First-principles data

Q: What does r²SCAN give for an O atom (bonded to 2 In and 1 Ga; 2.65 Å from the defect) at an O vacancy holding one H (charge -1; as H on metal; the missing O was bonded to 3 In and 1 Ga; nearest metals In at 2.0 Å, Ga at 2.1 Å, In at 2.2 Å, In at 2.4 Å and Ga at 3.2 Å) in a-InGaO (In:Ga = 1:1) (remark: such values missed their lab check; a learned potential made the glass; it may ionize in a larger cell; metals trap two of the electrons, and in HSE06 such forms are almost never as stable as charge +1)?
A: The quadrupole coupling C_Q of ¹⁷O is 4.63 MHz and the field-gradient asymmetry η is 0.41.

Q: What does transition-state theory on rev-vdW-DF2//r2SCAN+rVV10 give for GeH4 adsorbed on amorphous Si3N4 with surface densities of 4.3 NH2 and 4.3 NH per nm² (1.16 nm² supercell, gas pressure 10 Pa) (remark: not checked against measurements; one patch of a glass that a learned potential made; the slab has a lower form)?
A: The log10 of the equilibrium fractional coverage by the intact molecule, ignoring reactions (250 °C) is -8.3.

Q: What does r2SCAN+rVV10 give for silicon-doped wurtzite AlN (6.25% of the cation sites) with 2.08% compensating cation vacancies ((0001) film, equibiaxial strain +3%, one SQS realization, cell contents Al44Si3N48) (remark: not checked against measurements)?
A: The lattice constant a is 3.188 Å and the lattice constant c is 4.875 Å.

Task: estimate the rev-vdW-DF2 result for the elementary step CH3NH* + * → CH2NH* + H* on C54-TiSi2(111) with Si termination.
Answer: C-H distance in the transition state (breaking bond) 1.81 Å, magnitude of the transition state's imaginary frequency (rigid slab) 672 cm-1, net Bader charge on the adsorbate in the transition state -1.16 e and zero-point correction to the forward barrier -0.17 eV

Task: estimate the ωB97M(2) with measured sublimation enthalpies result for the overall reaction RuO4(g) + 4 CH3CH2OH(g) → Ru(s) + 4 CH3CHO(g) + 4 H2O(g) (remark: the same calculation in ωB97M-V missed its lab check).
Answer: reaction enthalpy at 298 K -4.34 eV

Q: What does PBE0-D3(BJ)//ωB97X-D3(BJ) give for the gas-phase dissociative ionization e⁻ + FeCp(SiH3)(CO) → FeCp(CO)⁺ + SiH3 + 2 e⁻ (remark: not checked against measurements; a ground state's spin is unsure)?
A: The thermochemical threshold energy at 0 K is 8.96 eV.

Q: What does optB88-vdW//rev-vdW-DF2 give for N(CH3)2 on TiN(100) with mixed N/Ti termination (simulation cell of 1.07 nm² in the surface plane) (remark: not checked against measurements)?
A: The mean formation energy per adsorbate (0.9 per nm², against CH4(g), NH3(g) and H2(g)) is 1.10 eV, the mean formation energy per adsorbate (1.9 per nm², against CH4(g), NH3(g) and H2(g)) is 1.03 eV, the mean formation energy per adsorbate (2.8 per nm², against CH4(g), NH3(g) and H2(g)) is 1.01 eV, the mean formation energy per adsorbate (3.7 per nm², against CH4(g), NH3(g) and H2(g)) is 0.98 eV, the mean formation energy per adsorbate (4.7 per nm², against CH4(g), NH3(g) and H2(g)) is 1.07 eV and the mean formation energy per adsorbate (5.6 per nm², against CH4(g), NH3(g) and H2(g)) is 1.25 eV.

Q: What does r2SCAN+rVV10 give for hexafluoroacetylacetone (enol) adsorbed on amorphous InGaZnO4 with 6.9 OH per nm² (coverage 0.86 per nm², reacted: split into C5HO2F6 (on Ga) and H (on O), 1 O-H bond opened) (remark: not checked against measurements; one small patch, and a learned potential made the glass; the surface is metastable, as it has a lower form; other products may be lower)?
A: The reactive adsorption energy from the gas (negative if exothermic) is -1.92 eV.

Q: What does r2SCAN+rVV10//rev-vdW-DF2 give for the Mo(C6H6)(CO)3 + O → Mo(C6H6)(CO)2 + CO2 reaction with all species adsorbed on Mo(110) (remark: this method puts whole depositions too far uphill)?
A: The reaction energy (each species adsorbed separately) is 1.22 eV.

Q: What does DFT-LDA give for rutile TiO2 ((110) film strained 50% of the way to the lattice of SnO2, space group Ima2) (remark: not checked against measurements; its symmetry isn't settled)?
A: The strain energy relative to the stress-free cell is 105.3 meV per formula unit, the mean in-plane stress (positive if tensile) is 13.1 GPa, the strain imposed on the film's plane through the basal lattice constant (positive if tensile) is 1.90 % and the strain imposed on the film's plane through lattice constant c (positive if tensile) is 4.67 %.

Q: What does rev-vdW-DF2 with HSE06 band edges give for a C substitutional on Ge (CGe) in GeSi3 (#115) (atomically ordered alloy, each species in equilibrium with its pure elemental phase) (remark: not checked against measurements)?
A: The formation energy with Fermi level in mid gap is 1.10 eV and the most stable charge with Fermi level in mid gap is 0.00 e.

Q: What does ωB97M-V/C-PCM//B3LYP-D4 give for the wet-etch step in which HF in water breaks the B-O bond of the B2O3 cluster model B(OH)2-OB(OH)2 (3 additional explicit water molecules, 1 M etchant, associative mechanism) (remark: this method missed its lab check)?
A: The Gibbs energy barrier at 25 °C (largest rise from the reactants or any minimum reached first) is 51.4 kJ/mol and the log10 of the Eyring rate per bond in s⁻¹ (25 °C, 1 mol/L of etchant) is 3.8.